DFT results

At the PET-MAD-S 1.6 (machine-learned potential) level, Ca$_3$CTe (Pm-3m) (-2.25% uniaxial strain along [001]) shows an E(ε) − E(0) of 4.340 meV/atom and a σ$_{uniaxial}$ (tensile > 0) of -2.549 GPa.
At the PET-OMat-S (machine-learned potential) level, CoMnC$_2$O$_6$ (R-3) (-2.25% biaxial strain in the (0001) plane, other dimensions held) shows an E(ε) − E(0) of 10.28 meV/atom and an avg. in-plane stress (+ = tension) of -7.596 GPa.
At the GFN1-xTB (tight binding) level, ordered In$_{0.5}$Ga$_{0.5}$N (Cm) (+0.5% uniaxial strain along [001]) shows an E(ε) − E(0) of 0.100 meV/atom and a σ$_{uniaxial}$ (tensile > 0) of 0.438 GPa.
According to PET-OMAD-S (machine-learned potential), SnSi5Ge6 (P-4m2) (+1.12% shear strain between [110] and [001]) has an E(ε) − E(0) of 0.374 meV/atom and a tangential stress of 0.499 GPa.
At the MACE-MPA-0 (machine-learned potential) level, Ti$_4$CN$_3$ (Pmmm) (+4.5% biaxial strain in the (001) plane, other dimensions held) shows an E(ε) − E(0) of 73.71 meV/atom and an avg. in-plane stress (+ = tension) of 24.22 GPa.
According to MACE-MPA-0 (machine-learned potential), Ni$_5$Fe$_2$ (R-3m) (-0.75% biaxial strain in the (11-20) plane) has an E(ε) − E(0) of 1.450 meV/atom and an avg. in-plane stress (+ = tension) of -2.752 GPa.
At the Stillinger-Weber (force field) level, ordered Cd$_{0.5}$Zn$_{0.5}$S$_{0.5}$Se$_{0.5}$ (P3m1) (+1% biaxial strain in the (0001) plane) shows an E(ε) − E(0) of 2.020 meV/atom and an avg. in-plane stress (+ = tension) of 1.367 GPa.
According to vdW-DF-cx, Ca$_3$AsSb (Pmm2) (+2% biaxial strain in the (001) plane) has an E(ε) − E(0) of 5.812 meV/atom and an avg. in-plane stress (+ = tension) of 1.284 GPa.
At the r²SCAN level, ZnCdGeSiO6 (R3) (+1% uniaxial strain along [0001]) shows an E(ε) − E(0) of 0.494 meV/atom and a σ$_{uniaxial}$ (tensile > 0) of 1.837 GPa.
At the PET-OMAD-S (machine-learned potential) level, ordered BaZr$_{0.5}$Ti$_{0.5}$O$_3$ (P4/mmm) (+1.2% uniaxial strain along [100]) shows an E(ε) − E(0) of 1.521 meV/atom and a σ$_{uniaxial}$ (tensile > 0) of 2.961 GPa.
At the Tersoff (force field) level, ordered Ge$_{0.75}$Si$_{0.25}$ (P3m1) (-2.25% biaxial strain in the (0001) plane) shows an E(ε) − E(0) of 13.89 meV/atom and an avg. in-plane stress (+ = tension) of -4.646 GPa.
At the r²SCAN+D3(BJ) level, β-quartz SiO$_2$ (+1.5% uniaxial strain along [1-100], other dimensions held) shows an E(ε) − E(0) of 1.634 meV/atom and a σ$_{uniaxial}$ (tensile > 0) of 3.163 GPa.
According to PET-OMAD-S (machine-learned potential), an atomically thin sheet of InS (+1.5% uniaxial strain in its plane, at right angles to a shortest lattice vector, other dimensions held) has an E(ε) − E(0) of 1.246 meV/atom and a σ$_{2D}$ (uniaxial, tensile positive) of 0.821 N/m.
At the GGA-PBEsol level, TaSF2 (P4/mmm) (+2% biaxial strain in the (001) plane) (remark: doubtful) shows an E(ε) − E(0) of 12.45 meV/atom.
According to r²SCAN, BC$_2$N (P222$_1$) (-2.4% biaxial strain in the (010) plane) (remark: doubtful: it includes the strain energy of another functional's geometry) has an E(ε) − E(0) of 25.65 meV/atom.
According to r²SCAN, SnTiCd$_2$O$_6$ (R3) (+0.8% biaxial strain in the (0001) plane) has an E(ε) − E(0) of 1.543 meV/atom and an avg. in-plane stress (+ = tension) of 2.620 GPa.
According to GFN1-xTB (tight binding), a sheet of WMoSe4 (+1% biaxial strain in its plane) has an E(ε) − E(0) of 2.101 meV/atom and an average in-plane stress σ$_{2D}$ (+ tensile, − compressive) of 1.038 N/m.
According to MACE-MPA-0 (machine-learned potential), NbTi$_2$N$_3$ (C2/m) (-3% biaxial strain in the (001) plane) has an E(ε) − E(0) of 22.39 meV/atom and an avg. in-plane stress (+ = tension) of -12.57 GPa.
According to GGA-PBE, InSc$_6$N$_7$ (Immm) (-3% uniaxial strain along [010]) has an E(ε) − E(0) of 11.31 meV/atom and a σ$_{uniaxial}$ (tensile > 0) of -10.64 GPa.
According to GGA-PBEsol, TiSiC$_2$ (P6$_3$mc) (+0.8% uniaxial strain along [0001]) has an E(ε) − E(0) of 0.308 meV/atom and a σ$_{uniaxial}$ (tensile > 0) of 1.436 GPa.
At the GGA-PBE level, cubic GaP (+1.6% biaxial strain in the (001) plane) shows an E(ε) − E(0) of 4.063 meV/atom and an avg. in-plane stress (+ = tension) of 2.023 GPa.
At the optB88-vdW level, ordered Ge$_{0.5}$Si$_{0.5}$C (R3m) (-0.5% biaxial strain in the (11-20) plane) shows an E(ε) − E(0) of 0.882 meV/atom and an avg. in-plane stress (+ = tension) of -2.482 GPa.
At the Stillinger-Weber (force field) level, ZnHgCdS$_3$ (P3m1) (-3.6% biaxial strain in the (0001) plane, other dimensions held) shows an E(ε) − E(0) of 34.70 meV/atom and an avg. in-plane stress (+ = tension) of -6.826 GPa.
According to r²SCAN+D3(BJ), CsAuSe (Cmcm) (+2.4% uniaxial strain along [100]) has an E(ε) − E(0) of 2.300 meV/atom and a σ$_{uniaxial}$ (tensile > 0) of 0.879 GPa.